DFT-r2SCAN run on Rh2PdSi3 (space group P-62m) finished: density = 7.34 g/cc, energy above the convex hull of competing phases = 173 meV/atom, E_coh = 5.41 eV per atom, DOS(E_F) = 0.43 per eV per atom
DFT-r2SCAN run on trigonal Cs2PtHg (space group P-3m1) finished: calculated energy gap = 0.00 eV
diffusion Monte Carlo on cohesion (with LDA's fixed nodes) run on Be13C5N2 (space group P-3m1) finished: DMC cohesive energy = 5.05 eV per atom
r2SCAN+rVV10 run on Ag2TiNbS4 (space group P63/mmc) finished: volume = 18.9 A^3/atom